| compound | space group | case | theory | remark | static ε_r |
|---|---|---|---|---|---|
| trigonal Zn₅CdS₄Se₂ | P3m1, no. 156 | using the MgZn₅S₄Se₂ cell parameters | DFT-PBEsol | doubtful | 9.7 |
| tetragonal ordered Mg₀.₅Zn₀.₂₅Cd₀.₂₅Te | I4̄, no. 82 | - | DFT-r2SCAN | - | 8.8 |
| orthorhombic ZnHOF | Pmn2₁, no. 31 | - | DFT-PBEsol | - | 10.0 |
| tetragonal ordered K₂Te₀.₅Se₀.₅ | P4/mmm, no. 123 | - | DFT-PBEsol | - | 6.2 |
| brownmillerite In₂Sr₂O₅ | Ima2, no. 46 | -1.2% (100) biaxial strain | DFT-PBEsol | doubtful | 13.7 |
| Ge2N2O | Cmc21 | -0.8% biaxial strain in the (001) plane | DFT-r2SCAN | - | 7.1 |
| Mg2GeO4 | Cmc21 | at 5 GPa | DFT-PBEsol | - | 17.3 |
| rhombohedral BeCs₄As₂ | R3̄m, no. 166 | - | DFT-r2SCAN | - | 8.6 |
| K2HOCl | P21/m | +1% uniaxial strain along [001] | DFT-r2SCAN | - | 5.9 |
| ZnInGaTe2S2 | P1 | - | DFT-PBEsol | doubtful | 12.3 |
| CsNO2 | Imm2 | - | DFT-PBEsol | - | 5.2 |
| rhombohedral ordered NaMg₀.₅Hg₀.₅F₃ | R3, no. 146 | ε_[11̄00] = -1%, uniaxial | DFT-PBEsol | - | 6.9 |
| cubic Na₆OTe₂ | Fm3̄m, no. 225 | - | r2SCAN+D3(BJ)-ATM | - | 12.1 |
| Pb5CdSe6 | C2/m | - | DFT-PBEsol | doubtful | 106.9 |
| Li3Sr3P2Sb | P-62m | - | DFT-PBEsol | doubtful | 17.0 |
| Zn5SSe4 | I-4m2 | - | DFT-PBEsol | - | 10.1 |